{"compound": "Bi1 In1 O2 Sc1", "space_group": "I4mm", "method": "r²SCAN", "energy of formation [eV/atom]": -1.86}
{"compound": "Ge1 Ni2 Pd1", "space_group": "P4/mmm", "method": "N12", "energy of formation [eV/atom]": -0.40}
{"compound": "As2 Co1 Rh1", "space_group": "Pmn2_1", "method": "optB88-vdW", "energy of formation [eV/atom]": -0.22}
{"compound": "Mg1 Ta1 Zn2", "space_group": "Fm-3m", "method": "MACE-MPA-0 (machine-learned potential)", "energy of formation [eV/atom]": 0.19}
{"compound": "TeAsI", "space_group": "P3m1", "method": "rVV10", "energy of formation [eV/atom]": -0.31}
{"compound": "Hf1 S4 Te1", "space_group": "C2/m", "method": "rVV10", "energy of formation [eV/atom]": -0.86}
{"compound": "Hg4 Se2 Te5 Zn3", "space_group": "R3m", "method": "PET-OMAD-S (machine-learned potential)", "energy of formation [eV/atom]": -0.26}
{"compound": "Rh2 Sc3", "space_group": "P-3m1", "method": "PBEsol", "energy of formation [eV/atom]": -0.74}
{"compound": "Ga1 In1 Mg1 O4", "space_group": "Imma", "method": "LDA", "energy of formation [eV/atom]": -2.20}
{"compound": "Sr2NiCuAs2", "space_group": "P-6m2", "method": "GAM", "energy of formation [eV/atom]": -0.40}
{"compound": "Al3 As4 Ga2 In1 Sb2", "space_group": "Cm", "method": "PET-OMat-S (machine-learned potential)", "energy of formation [eV/atom]": -0.27}
{"compound": "VMoP2", "space_group": "P-3m1", "method": "LAK", "energy of formation [eV/atom]": -0.70}
{"compound": "Cu1 Ni1 Si2 Zr1", "space_group": "I-4m2", "method": "SevenNet-0 (machine-learned potential)", "energy of formation [eV/atom]": -0.67}
{"compound": "Mn3Co4Si", "space_group": "I4/mmm", "method": "r²SCAN", "energy of formation [eV/atom]": -0.33}
{"compound": "TaSi5Mo2Ru4", "space_group": "I4/mmm", "method": "PBEsol", "energy of formation [eV/atom]": -0.49}
{"compound": "Pb5 S4 Se1", "space_group": "I4/mmm", "method": "BEEF-vdW", "energy of formation [eV/atom]": -0.63}